Simulation summary

With rev-vdW-DF2, we obtain for an ordered monolayer of the phosphonic acid C8H19O3P (R-PO(OH)2 → RPO3H* + H*, R = octyl, H* on a surface anion) on clean (001) surface of monoclinic ZrO2 (grafting density 2.48 molecules/nm², 2 per simulation cell) (remark: this kind of calculation missed its lab check; such tilts were far too large; protons moved, so the layer isn't quite the equation's product; includes a rearrangement of the surface) a mean polar angle of the tail axes w.r.t. the surface normal of 62.5 deg.
Calculations on an ordered monolayer of the amine C6H7N (R-NH2 → RNH2*, R = phenyl) on adsorbate-free Rh(111) surface (grafting density 4.02 molecules/nm², 2 per simulation cell) with rev-vdW-DF2 (remark: this kind of calculation missed its lab check; such tilts were far too large) yield a mean polar angle of the tail axes w.r.t. the surface normal of 46 deg.